Ca3Ag11 in Immm
functional: r²SCAN
Ag 4d orbital occupancy per atom: 9.9
centroid of the occupied Ag 4d PDOS (E_F = 0): -4.85 eV

TlCrWO6 in P312
functional: r²SCAN+U
W 5d orbital occupancy per atom: 2.9
occupied W 5d band center relative to the valence band maximum: -5.16 eV
O 2p orbital occupancy per atom: 4.9
occupied O 2p band center relative to the valence band maximum: -3.42 eV

C5H8Cu2N4 in Pna21
functional: r²SCAN+rVV10
Cu 3d orbital occupancy per atom: 9.6
occupied Cu 3d band center relative to the valence band maximum: -1.63 eV
C 2p orbital occupancy per atom: 2.8
occupied C 2p band center relative to the valence band maximum: -5.36 eV
N 2p orbital occupancy per atom: 3.6
occupied N 2p band center relative to the valence band maximum: -5.51 eV

SrPd4In6 in I-42m
functional: r²SCAN
Pd 4d orbital occupancy per atom: 9.3
centroid of the occupied Pd 4d PDOS (E_F = 0): -3.21 eV
In 5s orbital occupancy per atom: 1.2
centroid of the occupied In 5s PDOS (E_F = 0): -5.32 eV
In 5p orbital occupancy per atom: 2.0
centroid of the occupied In 5p PDOS (E_F = 0): -2.69 eV

Zr2Rh5GaB2 in P4/mbm
functional: r²SCAN
Ga 4p orbital occupancy per atom: 2.3
centroid of the occupied Ga 4p PDOS (E_F = 0): -3.86 eV
B 2p orbital occupancy per atom: 2.5
centroid of the occupied B 2p PDOS (E_F = 0): -4.80 eV

La2RhGe in P21/m
functional: r²SCAN
Ge 4s orbital occupancy per atom: 1.4
centroid of the occupied Ge 4s PDOS (E_F = 0): -8.29 eV
Ge 4p orbital occupancy per atom: 2.9
centroid of the occupied Ge 4p PDOS (E_F = 0): -2.07 eV

Ba2LaMoO6 in C2/m
functional: r²SCAN+U
Ba 5p orbital occupancy per atom: 5.9
occupied Ba 5p band center relative to the valence band maximum: -12.39 eV
La 5d orbital occupancy per atom: 1.3
occupied La 5d band center relative to the valence band maximum: -3.64 eV
La 4f orbital occupancy per atom: 0.3
occupied La 4f band center relative to the valence band maximum: -2.71 eV

SrZnBr4 in I41/a
functional: r²SCAN+rVV10
Zn 3d orbital occupancy per atom: 10
occupied Zn 3d band center relative to the valence band maximum: -5.58 eV
Br 4p orbital occupancy per atom: 5.7
occupied Br 4p band center relative to the valence band maximum: -1.50 eV

Nb2OF8 in P2/c
functional: r²SCAN+rVV10
Nb 4d orbital occupancy per atom: 2.2
occupied Nb 4d band center relative to the valence band maximum: -3.22 eV
O 2p orbital occupancy per atom: 4.7
occupied O 2p band center relative to the valence band maximum: -1.08 eV
F 2p orbital occupancy per atom: 5.4
occupied F 2p band center relative to the valence band maximum: -1.99 eV

KTlHg2Cl6 in C2/c
functional: r²SCAN+rVV10
K 3p orbital occupancy per atom: 6.0
occupied K 3p band center relative to the valence band maximum: -11.67 eV
Tl 6s orbital occupancy per atom: 1.9
occupied Tl 6s band center relative to the valence band maximum: -3.03 eV
Tl 6p orbital occupancy per atom: 0.8
Hg 5d orbital occupancy per atom: 9.9

SrNiIn2 in Cmcm
functional: r²SCAN
Ni 3d orbital occupancy per atom: 9.0
centroid of the occupied Ni 3d PDOS (E_F = 0): -1.48 eV
In 5s orbital occupancy per atom: 1.3
centroid of the occupied In 5s PDOS (E_F = 0): -5.53 eV
In 5p orbital occupancy per atom: 2.5
centroid of the occupied In 5p PDOS (E_F = 0): -2.18 eV

Y10NiAl3 in P63/mmc
functional: r²SCAN
Y 4d orbital occupancy per atom: 2.0
centroid of the occupied Y 4d PDOS (E_F = 0): -1.26 eV
Ni 3d orbital occupancy per atom: 8.8
centroid of the occupied Ni 3d PDOS (E_F = 0): -2.22 eV
Al 3p orbital occupancy per atom: 2.5
centroid of the occupied Al 3p PDOS (E_F = 0): -1.75 eV

Mn4As3 in C2/m
functional: r²SCAN
Mn 3d orbital occupancy per atom: 5.5
centroid of the occupied Mn 3d PDOS (E_F = 0): -3.39 eV
As 4s orbital occupancy per atom: 1.7
centroid of the occupied As 4s PDOS (E_F = 0): -11.56 eV
As 4p orbital occupancy per atom: 4.2
centroid of the occupied As 4p PDOS (E_F = 0): -3.63 eV

VWPt14 in P4/mmm
functional: r²SCAN
V 3d orbital occupancy per atom: 3.7
centroid of the occupied V 3d PDOS (E_F = 0): -2.32 eV
W 5d orbital occupancy per atom: 4.7
centroid of the occupied W 5d PDOS (E_F = 0): -4.05 eV
Pt 5d orbital occupancy per atom: 8.9
centroid of the occupied Pt 5d PDOS (E_F = 0): -3.62 eV

Ag4Br3Cl2 in C2/c
functional: r²SCAN+rVV10
Ag 4d orbital occupancy per atom: 9.8
centroid of the occupied Ag 4d PDOS (E_F = 0): -2.69 eV
Br 4p orbital occupancy per atom: 5.5
centroid of the occupied Br 4p PDOS (E_F = 0): -2.86 eV
Cl 3p orbital occupancy per atom: 5.6
centroid of the occupied Cl 3p PDOS (E_F = 0): -2.80 eV

Ni2IrPdAl4 in R-3m
functional: r²SCAN
Al 3p orbital occupancy per atom: 2.3
centroid of the occupied Al 3p PDOS (E_F = 0): -4.69 eV

AgAl2 in Pmmn
functional: r²SCAN
Ag 4d orbital occupancy per atom: 9.8
centroid of the occupied Ag 4d PDOS (E_F = 0): -5.85 eV
Al 3p orbital occupancy per atom: 2.2
centroid of the occupied Al 3p PDOS (E_F = 0): -4.40 eV

Ca2La2MgTi3O12 in P21/c
functional: r²SCAN
La 5d orbital occupancy per atom: 1.2
occupied La 5d band center relative to the valence band maximum: -2.47 eV
La 4f orbital occupancy per atom: 0.2
occupied La 4f band center relative to the valence band maximum: -1.48 eV
Ti 3d orbital occupancy per atom: 2.0
occupied Ti 3d band center relative to the valence band maximum: -3.41 eV

Ca2GaSi in P21/m
functional: r²SCAN
Ga 4s orbital occupancy per atom: 1.4
centroid of the occupied Ga 4s PDOS (E_F = 0): -6.00 eV
Ga 4p orbital occupancy per atom: 3.0
centroid of the occupied Ga 4p PDOS (E_F = 0): -1.79 eV
Si 3p orbital occupancy per atom: 3.6
centroid of the occupied Si 3p PDOS (E_F = 0): -2.04 eV

NdRuSi in P4/nmm
functional: r²SCAN
Nd 5d orbital occupancy per atom: 2.2
centroid of the occupied Nd 5d PDOS (E_F = 0): -1.96 eV
Ru 4d orbital occupancy per atom: 7.5
centroid of the occupied Ru 4d PDOS (E_F = 0): -2.50 eV
Si 3p orbital occupancy per atom: 2.8
centroid of the occupied Si 3p PDOS (E_F = 0): -3.09 eV

Ti6SiSb2 in P-62m
functional: r²SCAN
Sb 5p orbital occupancy per atom: 3.8
centroid of the occupied Sb 5p PDOS (E_F = 0): -4.00 eV

MgRhCu in Imma
functional: r²SCAN
Rh 4d orbital occupancy per atom: 8.7
centroid of the occupied Rh 4d PDOS (E_F = 0): -2.29 eV
Cu 3d orbital occupancy per atom: 9.7
centroid of the occupied Cu 3d PDOS (E_F = 0): -3.03 eV

Sc2CrRh5B2 in P4/mbm
functional: r²SCAN
Sc 3d orbital occupancy per atom: 1.7
centroid of the occupied Sc 3d PDOS (E_F = 0): -2.76 eV
Cr 3d orbital occupancy per atom: 4.8
centroid of the occupied Cr 3d PDOS (E_F = 0): -1.85 eV
Rh 4d orbital occupancy per atom: 8.3
centroid of the occupied Rh 4d PDOS (E_F = 0): -3.18 eV

Ba2HfTe4 in P21/m
functional: r²SCAN+rVV10
Ba 5p orbital occupancy per atom: 6.0
occupied Ba 5p band center relative to the valence band maximum: -13.10 eV
Hf 5d orbital occupancy per atom: 2.9
Te 5s orbital occupancy per atom: 1.8
occupied Te 5s band center relative to the valence band maximum: -10.00 eV
Te 5p orbital occupancy per atom: 4.9